r²SCAN with HSE06 band edges run on ordered Ga0.75Al0.25N (#215), vacancy on the Ga sublattice (VGa) (remark: further charges may be stable) finished: transition level above valence band (+3/0) = 0.64 eV, transition level below conduction band (+3/0) = 2.99 eV, transition level above valence band (0/-1) = 1.79 eV, transition level below conduction band (0/-1) = 1.84 eV, transition level above valence band (-2/-3) = 2.94 eV, transition level below conduction band (-2/-3) = 0.69 eV
DD-RSH-CAM run on stetindite (CeO4Si), substitutional Nb impurity at the Ce site (NbCe) (remark: further charges may be stable) finished: transition level above valence band (+1/0) = 3.32 eV, transition level below conduction band (+1/0) = 2.11 eV
HSE run on O6SrV2 (#12), substitutional Cr impurity at the vanadium site (Cr_V) (remark: The perfect crystal gains by a distortion that a defect or a carrier set off in another calculation, so it is probably unstable at 0 K, and these numbers are for the undistorted form) finished: transition level above valence band (+1/0) = 1.48 eV, transition level below conduction band (+1/0) = 2.52 eV, transition level above valence band (0/-1) = 2.58 eV, transition level below conduction band (0/-1) = 1.41 eV
r²SCAN+rVV10 with HSE06 band edges run on O3Pb2 (#148), vacancy on the O sublattice (VO) (remark: further charges may be stable) finished: transition level above valence band (+2/0) = 0.90 eV, transition level below conduction band (+2/0) = 1.38 eV, transition level above valence band (0/-2) = 1.77 eV, transition level below conduction band (0/-2) = 0.50 eV